diffusion of the pair of substitutional Cu and a vacancy on Ru sites along the Σ9 (221)[1-10] symmetric tilt grain boundary in CsCl-type RuAl; RPBE (remark: not checked against measurements); Em along [11̄0] 1.70 eV; Em along [114̄] 2.76 eV; lowest activation energy for migration along the boundary minus that in the bulk -0.41 eV; migration barrier in the easiest direction minus the bulk's, plus the segregation energy -1.16 eV